When orthorhombic Mg$_2$InSbN$_4$ (space group Pmn2$_1$, #31) is calculated with r2SCANh, the magnetic moment is 0.00 μ_B/atom.

We ran DFT-r2SCAN on a (103)-oriented tetragonal La$_2$PtO$_4$ surface (space group I4/mmm, #139) and found that its surface energy σ is 0.92 J m⁻².

We ran DFT-r2SCAN on a (100)-oriented orthorhombic SrLaAgS$_3$ surface (space group Pnma, #62) and found that its surface energy σ is 0.72 J m⁻².

When rhombohedral Pb$_4$GeTeS$_4$ (space group R3m, #160) is calculated with r2SCAN+rVV10, the volume per atom is 26.4 Å³ per atom.

When tetragonal Zr$_4$Cu$_3$As$_8$ (space group P$\bar{4}$2m, #111) is calculated with DFT-r2SCAN, the volume per atom is 17.8 Å³ per atom.

When TlLuTe2 (space group R-3m) is calculated with DFT-HSE06, the computed bandgap energy is 0.96 eV.

We ran rev-vdW-DF2 on rhombohedral Y$_4$C$_2$Cl (space group R$\bar{3}$m, #166) and found that its interlayer sliding barrier is 7.55 meV Å⁻² and its interlayer sliding barrier (at the harder gap if there are two) is 7.55 meV Å⁻².

When tetragonal TiTa$_8$ (space group I4/mmm, #139) is calculated with r2SCAN+rVV10 (remark: the magnetic order is undecided), the maximum on-site magnetic moment is 0.48 Bohr magnetons, the magnetization is 0.00 T, the magnitude of the spin polarisation P at the Fermi energy is 0.00 % and the min(E$_{non}$-FM) − E$_{FM}$ is -5 meV per magnetic atom.

When monoclinic YWN$_3$ (space group C2/c, #15) is calculated with an optimally tuned hybrid (PBE-based, with a spin-orbit correction), the computed E$_g$^dir − E$_g$ (optimally tuned hybrid) is 0.14 eV.

We ran r2SCAN+rVV10 on interstitial Ag in Hg2Cd2ZnTe5 (space group I-4m2) (remark: may include the filling of a band) and found that its interstitial silver binding energy is -1.37 eV.

When L21 Fe$_2$TiAl is calculated with DFT-r2SCAN, the shear modulus is 113 GPa and the tensile modulus is 283 GPa.

We ran DFT-r2SCAN on the (001) surface of Y3Si5 (space group Fdd2) (remark: on the first side of (001), next to Si and Y) and found that its r2SCAN E$_{act}$ for NH$_3$_ads dissociation is 1.15 eV, its NH$_3$ dissociation barrier starting from the gas-phase molecule at the r2SCAN level is 0.31 eV, its r2SCAN energy of NH$_3$ fragments coadsorbed on neighboring sites is -1.02 eV and its transition-state (TS) energy for NH$_3$ splitting at the r2SCAN level is 0.311 eV.